DFT results

La3Pd2O7 in I4/mmm was studied in CHGNet 0.3.0 (machine-learned potential), where its cell volume per atom equals 14.1 A^3/atom.

Within MACE-MPA-0 (machine-learned potential), Zr2Co2Sn in P4/mbm (+3% uniaxial strain along [001]) is found to have a cell volume per atom of 17.0 A^3/atom.